DFT results

* tetragonal Zr₂InAl (I4̄m2): DFT-PBEsol elastic tensor component C13 49.35 GPa, elastic tensor component C33 182.5 GPa, elastic tensor component C44 42.22 GPa, polycrystalline Poisson's ratio ν (Hill average) 0.327
* CaNbB₄, (112̄0) thin film, ca. 8 Å thick: TASK vacuum work function 3.08 eV
* Fr2NaRhF6 (Fm-3m): DFT-r2SCAN unit cell dimension a 8.863 Å
* tetragonal Pd₃CuGa₂ (P4/mmm), (1 1 0) face, slab thickness = 6.6 Å: DFT-r2SCAN surface energy 1.01 J/m^2
* Ti5Pt4NiGe5 (Cm), neutral Ge vacancy (site 2 of 5), 45-atom cell: vdW-DF-cx (remark: doubtful: the moment doesn't fit the electron count, so bands are partly filled on this k-mesh) calculated largest spacing between adjacent energy levels near the Fermi level 0.277 eV, calculated energy of the lowest unoccupied state relative to the highest occupied state 0.000 eV
* tetragonal Y₂Au₂In (P4/mbm): DFT-PBEsol near-Fermi-level density of states (DOS, window half-width ≈ 0.4 eV) 0.578 states/eV per atom
* Sr6Pt2Au (P-31m), (10-11) surface, 9.5 Å film: DFT-HSE06 vacuum work function 2.60 eV
* monoclinic Sn₂S₃Se (Cm), two-dimensional structure, 2-layer slab: DFT-r2SCAN calculated minimum direct band gap 1.417 eV
* monoclinic Sb₈Se₃ (C2/m), S replacing Se (3-fold site), site fraction 1/9: r2SCAN+rVV10 near-Fermi-level density of states (DOS, window half-width ≈ 0.4 eV) 0.150 states/eV per atom
* Ti2In3 (P4/m): r2SCAN+SOC near-Fermi-level density of states (DOS, window half-width ≈ 0.2 eV) 0.594 states/eV per atom
* orthorhombic Sr₂ZnPAs (Cmc2₁), (1 0 0) face, slab thickness = 6.3 Å: optB88-vdW calculated band-gap energy 0.21 eV
* orthorhombic ScRhAs (Pnma), (0 0 1) face, slab thickness = 15.0 Å: vdW-DF-C09 vacuum work function 3.13 eV
* Hf3ZrMo2Si4 (Amm2): DFT-PBEsol E_form -0.84 eV/atom
* VOF2 (Imm2), sheet, 2 layers: HSE06+D3 electron affinity (EA) 5.34 eV
* monoclinic HgZn₇S₇Te (Pm), Ag replacing Zn (site 7 of 7), site fraction 1/14: DFT-r2SCAN unit cell dimension a 6.862 Å, b 3.848 Å, c-axis length 13.00 Å, average of the 4 shortest interatomic distances from the doping site 2.561 Å, ΔV_atom/V_atom 0.361 %
* cubic Ni₆In₂C (Fm3̄m): PET-OMat-S (machine-learned potential) (remark: without LO-TO splitting) highest Γ-point phonon frequency 596 cm^-1
* tetragonal Si₅CGe₄ (I4̄), B replacing Si (next to 1 C), site fraction 1/15: DFT-HSE06 calculated largest spacing between adjacent energy levels near the Fermi level 0.918 eV, calculated energy of the lowest unoccupied state relative to the highest occupied state 0.000 eV
* Pd7In3 (C2/m): DFT-HSE06 calculated band-gap energy 0.00 eV
* ScRhCuSi2 (I-4m2), (100) surface, 5.7 Å film: DFT-HSE06 near-Fermi-level density of states (DOS, window half-width ≈ 0.2 eV) 0.609 states/eV per atom
* Co2NiCu2 (R-3m), (10-11) surface, 6.4 Å film: DFT-PBEsol net magnetic moment μ 0.83 μB per atom
* tetragonal HfMoO₄ (I4₁/amd), Bi replacing Mo, site fraction 1/4: DFT-r2SCAN substitution energy E_sub 2.93 eV
* tetragonal MgYAgAu (I4/mmm): DFT-r2SCAN B0 78 GPa
* tetragonal Mg₈Ga (I4/mmm), Cd replacing Ga, site fraction 1/8: DFT-r2SCAN substitution energy E_sub 0.10 eV
* tetragonal ScTi₂Co₃ (P4/mmm), (1 0 1) face, slab thickness = 11.3 Å: DFT-r2SCAN (remark: doubtful) ⟨dNN⟩ 2.518 Å, vertical distance between the film's topmost and bottommost nuclei 10.21 Å, smallest interatomic separation 2.360 Å
* monoclinic Zr₂Sn₃S₅Se₅ (Cm), two-dimensional structure, 1-layer: HSE06+D3(BJ) calculated band-gap energy 0.90 eV
* orthorhombic YBi₃O₄Se₂ (Amm2): DFT (LDA) me* 0.35 mₑ
* orthorhombic NiCu₃O₆ (Cmmm), Mn replacing Cu (site 1 of 2), site fraction 1/9: DFT-PBEsol near-Fermi-level density of states (DOS, window half-width ≈ 0.4 eV) 0.693 states/eV per atom, spin polarization near the Fermi level -0.86 %, net spin magnetisation per cell 0.725 μB
* orthorhombic VCu₃O₆ (Cmc2₁), (1 1 0) face, slab thickness = 13.2 Å: DFT-r2SCAN surface energy 0.66 J/m^2
* rhombohedral Be₃Nb (R3̄m), vanadium replacing Nb (16-fold site), site fraction 1/12: DFT-PBEsol near-Fermi-level density of states (DOS, window half-width ≈ 0.4 eV) 0.339 states/eV per atom
* trigonal HfSnPtS₆ (P3m1): rVV10 calculated largest spacing between adjacent energy levels near the Fermi level 0.611 eV, calculated energy of the lowest unoccupied state relative to the highest occupied state 0.611 eV
* cubic ZnZr (Pm3̄m), neutral vacancy on the Zr sublattice, zirconium-rich, 32 atoms/cell: MACE-MPA-0 (machine-learned potential) ΔEf 1.92 eV
* tetragonal Ca₂Au₄InAl₃ (P4̄m2), neutral Ca self-interstitial, 30-atom supercell: r2SCAN+SOC near-Fermi-level density of states (DOS, window half-width ≈ 0.4 eV) 0.393 states/eV per atom